Computed values

Within r2SCAN+rVV10, C$_{5}$H$_{4}$O$_{3}$N$_{2}$S$_{2}$ [No. 2] is found to have a G of 10 GPa and an E of 27 GPa.

Within r2SCAN, Zr$_{2}$Co$_{2}$Zn(011) surface [No. 71] is found to have a surface formation energy of 2.06 J/m2.